formula & theory & remark & minimum bond length from adsorbed-species silicon to surface ruthenium [angstrom] & minimum bond length from adsorbed-species hydrogen to surface ruthenium [angstrom] & longest Si-H bond length in the adsorbate [angstrom] \\
\hline
SiH3 on Ru(10-15) & rev-vdW-DF2 & some starts fell apart, so it may be short-lived & 2.38 & 1.73 & 1.79 \\